First-principles data

| formula | symmetry | method | result |
|---|---|---|---|
| CsPr(SO4)2 | Pnna | r2SCAN | S quadrupolar coupling magnitude 0.906 MHz; frequency of the uppermost S NQR line 0.455 MHz |
| Tm2Pd2In | P4/mbm | r2SCAN | In quadrupolar coupling magnitude 185 MHz; frequency of the uppermost In NQR line 30.8 MHz |